Calculated properties

[r2SCAN meta-GGA] Li3AuS2 (Ibam) (remark: without LO-TO splitting): maximum zone-center phonon frequency (no LO-TO splitting) = 406 cm⁻¹
[r²SCAN+U] NaNiAsO4 (R-3) (remark: without LO-TO splitting): maximum zone-center phonon frequency (no LO-TO splitting) = 951 cm⁻¹
[r2SCAN meta-GGA] Sr2RhTaO6 (I4/m) (remark: has imaginary modes; without LO-TO splitting): maximum zone-center phonon frequency (no LO-TO splitting) = 847 cm⁻¹
[r2SCAN meta-GGA] LuScO3 (lutetium scandate) (P63/mmc) (remark: without LO-TO splitting): maximum zone-center phonon frequency (no LO-TO splitting) = 690 cm⁻¹
[r²SCAN+rVV10] C2H3KN8O2 (P-1) (remark: without LO-TO splitting): maximum zone-center phonon frequency (no LO-TO splitting) = 3599 cm⁻¹
[r²SCAN+rVV10] Sr5Sb2OS (P4/mmm) (remark: has imaginary modes; without LO-TO splitting): maximum zone-center phonon frequency (no LO-TO splitting) = 345 cm⁻¹
[r2SCAN meta-GGA] Ba2La2MgTi3O12 (R-3m) (remark: has imaginary modes; without LO-TO splitting): maximum zone-center phonon frequency (no LO-TO splitting) = 796 cm⁻¹
[r2SCAN meta-GGA] Ba2RhTaO6 (P63/mmc) (remark: without LO-TO splitting): maximum zone-center phonon frequency (no LO-TO splitting) = 847 cm⁻¹
[r²SCAN+rVV10] CsEr2Ag3Te5 (Cmcm) (remark: without LO-TO splitting): maximum zone-center phonon frequency (no LO-TO splitting) = 149 cm⁻¹
[r²SCAN+rVV10] spinel Y2CdSe4 (remark: without LO-TO splitting): maximum zone-center phonon frequency (no LO-TO splitting) = 238 cm⁻¹
[r2SCAN meta-GGA] Ti2CN (P4/mmm) (remark: without LO-TO splitting): maximum zone-center phonon frequency (no LO-TO splitting) = 608 cm⁻¹
[r2SCAN meta-GGA] Rb2Bi2(SeO3)3F2 (Cm) (remark: without LO-TO splitting): maximum zone-center phonon frequency (no LO-TO splitting) = 816 cm⁻¹